MgPdAu₄ [C2/m, monoclinic]; r2SCAN meta-GGA; Mg-site Vzz: -0.22 ×10²¹ V/m²; electric field gradient asymmetry η at the magnesium nucleus: 0.85; magnitude of the Mg quadrupole coupling constant: 1.06 MHz; max. NQR freq. (Mg): 0.287 MHz; Pd-site Vzz: 5.40 ×10²¹ V/m²; electric field gradient asymmetry η at the palladium nucleus: 0.33